Calculated properties

monoclinic HfO2(001) film with Ti3AlC(001) top and bottom electrodes, added Mg atom (bonded to 4 O at 1.95 to 2.04 Å; 2.9 Å into the monoclinic HfO2(001) from the electrode's outer plane) at Mg on Hf's site (2.9 Å into the monoclinic HfO2(001) from the electrode's outer plane) in a stack by PBEsol ΔSCF on r2SCAN geometries (remark: atoms' shifts narrowly missed their lab check; one small model of the interface; the stack's own moments are left out; the oxide's binding energies are probably too high) → Mg 2p BE (vs. E_F, calibrated to one measured line) 50.48 eV